Crystal  Symmetry  Functional  Remark  Total magnetic moment per atom [μ_B/atom]
Ni₂MnRhSe₈  C2/m, No. 12  HSE  not the ground state  0.24